{"compound": "perovskite NiSmO3", "space_group": "Pnma", "method": "r²SCAN", "remark": "4f levels left out", "total magnetization excluding 4f moments [μB per formula unit]": 1, "μ₀M (excl. 4f moments) [T]": 0.22, "percent spin polarization at the Fermi level excluding 4f moments": 100}
{"compound": "ZnSmPmLi", "space_group": "P4mm", "method": "r²SCAN", "total magnetization excluding 4f moments [μB per formula unit]": 0.34, "μ₀M (excl. 4f moments) [T]": 0.039, "percent spin polarization at the Fermi level excluding 4f moments": 3}
{"compound": "Co4Nd2Ba2O11", "space_group": "Pmmm", "method": "r²SCAN", "total magnetization excluding 4f moments [μB per formula unit]": 0.00}